compound & space group & functional & remark & result \\
\hline
Th$_2$SbN & #129 & r2SCAN meta-GGA & - & shear modulus μ 36 GPa; elastic modulus (E) 97 GPa \\
nickel(III) oxide & #70 & a test of r²SCAN+U's magnetic order (no splitting calculated) & not an altermagnet & HSE06 mean altermagnetic band splitting 0.000 eV \\
IrTe & P63/mmc & r2SCAN meta-GGA & - & E$_f$ 0.07 eV/atom \\
CaCuSn & #194 & r2SCAN meta-GGA & - & E$_f$ -0.44 eV/atom \\
Cd$_3$BeCr$_8$S$_{16}$ & #186 & r2SCAN meta-GGA & - & bulk elastic modulus 89 GPa \\
Nb$_3$B & #86 & the learned potential PET-MAD, at its own relaxed structure and not DFT's & - & volume after relaxation with a machine learning potential 15.01 Å^3/atom; ML-potential energy of formation for structures optimised with the same potential -0.325 eV/atom; MLIP energy above competing phases (MLIP-relaxed structures) 132 meV atom⁻¹ \\
iron platinum & #74 & r2SCAN meta-GGA & - & magnetisation μ_0M computed with the r²SCAN functional 1.47 T; magnetocrystalline anisotropy field from self-consistent r2SCAN calculations 11.6 T; upper bound on the magnetic energy product calculated self-consistently with r²SCAN 428 kJ/m³; magnetic hardness parameter κ (self-consistent r2SCAN) 1.99 \\
ScVWO$_7$ & #14 & r²SCAN+rVV10 & - & volume 12.4 Å^3/atom \\
Si2O3I2 & C2 & r²SCAN+rVV10 & - & calculated electronic band gap 4.69 eV \\
LaFe$_4$Si$_2$ & #129 & r2SCAN meta-GGA & - & density 6.50 g/cm^3; E$_{compound}$ − E$_{competing}$ phases 86 meV atom⁻¹; cohesion energy 4.87 eV/atom; DOS(E$_F$) 0.43 per eV per atom \\
HgSc5Cr5F30 & P1 & r²SCAN+U & - & shear modulus μ 34 GPa; elastic modulus (E) 70 GPa \\
Ti5As2 & C2/m & r²SCAN+rVV10 & the magnetic order is undecided & magnetization M 0.00 μB per atom \\